{"compound": "PbAlSiH", "space_group": "#156", "method": "vdW-DF-cx", "heat of formation [eV per atom]": 0.2}
{"compound": "NiCdZnO3", "space_group": "#44", "method": "PBEsol", "heat of formation [eV per atom]": -1.0}
{"compound": "ZrVN2", "space_group": "Pmmn", "method": "PET-OMat-S (machine-learned potential)", "heat of formation [eV per atom]": -1.3}
{"compound": "ZnSCl", "space_group": "#11", "method": "PET-OMat-S+D3(BJ) (machine-learned potential)", "heat of formation [eV per atom]": -0.8}
{"compound": "ScGa3O6", "space_group": "#8", "method": "LDA", "heat of formation [eV per atom]": -2.6}
{"compound": "Al3AsSb2", "space_group": "#44", "method": "PBE+D3(BJ)", "remark": "doubtful: it includes the strain energy of another functional's geometry", "heat of formation [eV per atom]": -0.2}
{"compound": "PdSi", "space_group": "#221", "method": "PET-OMAD-S (machine-learned potential)", "heat of formation [eV per atom]": -0.4, "experiment": "PdSi (Pnma): formation enthalpy -57.7 kJ/mol (298 K)"}
{"compound": "Co3Cu", "space_group": "Cmmm", "method": "WC", "remark": "doubtful: it includes the strain energy of another functional's geometry", "heat of formation [eV per atom]": 0.1}
{"compound": "MnGa6", "space_group": "#63", "method": "PBEsol", "heat of formation [eV per atom]": -0.1}
{"compound": "Li2MgNb2O7", "space_group": "#139", "method": "PBEsol", "heat of formation [eV per atom]": -2.5}
{"compound": "AsSb", "space_group": "#123", "method": "PET-OMat-S (machine-learned potential)", "heat of formation [eV per atom]": 0.2}
{"compound": "IrNi3Si4", "space_group": "#6", "method": "LDA", "remark": "doubtful: it includes the strain energy of another functional's geometry", "heat of formation [eV per atom]": -0.6}
{"compound": "Ge13C3", "space_group": "#8", "method": "PBE", "heat of formation [eV per atom]": 0.4}
{"compound": "NaInCl4", "space_group": "#166", "method": "PET-MAD-S 1.6 (machine-learned potential)", "heat of formation [eV per atom]": -1.5}
{"compound": "AlSbO4", "space_group": "#152", "method": "MACE-MPA-0 (machine-learned potential)", "heat of formation [eV per atom]": -2.0}
{"compound": "YNbO4", "space_group": "P21", "method": "PBEsol", "heat of formation [eV per atom]": -3.2}
{"compound": "Cu2ScAlO4", "space_group": "#12", "method": "PBEsol", "heat of formation [eV per atom]": -2.2}
{"compound": "SnC3O8", "space_group": "#12", "method": "SCAN", "remark": "doubtful: it includes the strain energy of another functional's geometry", "heat of formation [eV per atom]": 0.2}
{"compound": "Cd3SSeTe", "space_group": "#8", "method": "PBE", "heat of formation [eV per atom]": -0.5}
{"compound": "HfZrSi2", "space_group": "#65", "method": "PBE", "heat of formation [eV per atom]": -0.5}
{"compound": "PtSSe", "space_group": "#156", "system": "P3m1 order with 25% unlike pairs", "method": "r2SCAN+D3(BJ)", "remark": "doubtful: it includes the strain energy of another functional's geometry", "heat of formation [eV per atom]": -0.5}
{"compound": "B-Ta2O5", "method": "LAK", "remark": "doubtful: it includes the strain energy of another functional's geometry", "heat of formation [eV per atom]": -3.2, "experiment": "Ta2O5 (phase not stated): formation enthalpy -489 kcal/mol (298 K)"}
{"compound": "Sb4NCl", "space_group": "#156", "method": "optB88-vdW", "heat of formation [eV per atom]": 0.2}
{"compound": "Re2SSe3", "space_group": "P3m1", "method": "r2SCAN", "remark": "doubtful: it includes the strain energy of another functional's geometry", "heat of formation [eV per atom]": -0.1}
{"compound": "BaGa2As2", "space_group": "#14", "method": "PBEsol", "heat of formation [eV per atom]": -0.6}
{"compound": "Ru2PtPd2Ni3", "space_group": "#25", "method": "LDA", "remark": "doubtful: it includes the strain energy of another functional's geometry", "heat of formation [eV per atom]": 0.2}
{"compound": "Cd4SSe3", "space_group": "#6", "method": "PBEsol", "heat of formation [eV per atom]": -0.6}
{"compound": "HfTiSi2", "space_group": "P21/m", "method": "r2SCAN+SOC", "remark": "doubtful: it includes the strain energy of another functional's geometry", "heat of formation [eV per atom]": -0.8}
{"compound": "YNb", "space_group": "#166", "method": "PBE", "heat of formation [eV per atom]": 0.5}
{"compound": "Zr5CN4", "space_group": "#12", "method": "PBEsol", "heat of formation [eV per atom]": -1.8}
{"compound": "ScAg4", "space_group": "#87", "method": "LDA", "heat of formation [eV per atom]": -0.3}
{"compound": "Ta4Ge3C", "space_group": "P-43m", "method": "LDA", "heat of formation [eV per atom]": 0.7}